DFT results

Calculations on OsSi2 [Cmce] with HSE (remark: doubtful: it includes the strain energy of another functional's geometry) yield an E_form of -0.58 eV per atom. In the lab, OsSi2 (Cmce) shows a formation enthalpy of -24.6 kcal/mol (298 K). With r²SCAN, we obtain for orthorhombic TaNb2Mo3 [Cmm2] an E_form of -0.07 eV per atom. Calculations on monoclinic In4Ta3NbO16 [C2] with r²SCAN yield an E_form of -2.59 eV per atom. With PET-OMAD-S (machine-learned potential), we obtain for K4Zn2PbSn [Amm2] an E_form of -0.14 eV per atom. Calculations on SeS7 [P1] with MACE-MPA-0+D3(BJ) (machine-learned potential) yield an E_form of -0.07 eV per atom. With HSE, we obtain for rhombohedral magnesium zirconate (MgZrO3) [R-3] an E_form of -3.21 eV per atom. Calculations on orthorhombic Cr3Co5 [Cmmm] with SCAN+rVV10 (remark: doubtful: it includes the strain energy of another functional's geometry) yield an E_form of 0.22 eV per atom. Calculations on orthorhombic CsPS3 [Immm] with r²SCAN yield an E_form of -0.87 eV per atom. With r2SCAN+D3(BJ), we obtain for a sheet of RuSe2 [C2/m] (1 layer) an E_form of -0.30 eV per atom. With optB88-vdW, we obtain for orthorhombic Sc2Pt4AlSi [Amm2] (remark: doubtful: it includes the strain energy of another functional's geometry) an E_form of -1.15 eV per atom. Calculations on cubic YFeF6 [Fm-3m] with r2SCAN+rVV10 yield an E_form of -3.50 eV per atom. Calculations on Hg3S2Se [Cmc21] with r²SCAN yield an E_form of -0.23 eV per atom.